First-principles data

Be<sub>15</sub>CdP<sub>32</sub>Sn<sub>16</sub> in P-4, #81
functional: hybrid DFT (HSE06)
computed E<sub>g</sub>: 1.67 eV